Calculated properties

We ran WC on B1 In1 Li2 S4 (#82) and found that its conduction-band effective mass is 0.40 m0.

We ran HSE06 on Pd8SnGe (C2/m) and found that its formation energy from the elements is -0.4 eV/atom.

We ran r²SCAN on Ba2 O9 Sr1 W2 (#166) (remark: without LO-TO splitting) and found that its highest optical phonon frequency at Γ is 885 cm-1.

We ran r²SCAN on Ca1 F4 Rb2 (#139) and found that its frequency of the lowest Γ-point optical mode (negative values denote imaginary frequencies) is 55.09 cm-1, its ⟨ε$_{∞}$⟩ is 2.027, its long-wavelength refractive index n$_{∞}$ averaged over polarisation directions is 1.424 and its signed birefringence (n$_{ε}$ − n$_{ω}$) is 0.005.

When Ca1 Ge1 Pd1 Si2 (#107) is calculated with r²SCAN, the D(E) averaged from about 0.2 eV below to about 0.2 eV above E$_{F}$ is 0.283 states/eV per atom.

We ran MN15-L on Co1 Ir1 Mg1 Zr1 (#216) (+1.5% biaxial strain in the (110) plane) and found that its D(E) averaged from about 0.2 eV below to about 0.2 eV above E$_{F}$ is 0.335 states/eV per atom and its avg. Fermi velocity v$_{F}$ is 3.497 10⁵ m/s.

We ran v2-sregTM on In4GaAsSb4 (R3m) and found that its D(E) averaged from about 0.2 eV below to about 0.2 eV above E$_{F}$ is 0.040 states/eV per atom.

We ran r²SCAN on Rb3LuBr4Cl2 (P-1) and found that its calculated density is 3.619 g/cm^3, its avg. NN distance r$_{NN}$ is 2.854 Å, its length of lattice vector a is 7.454 Å, its lattice constant b is 7.933 Å, its lattice parameter c is 8.189 Å and its mean Cl NN distance is 2.564 Å.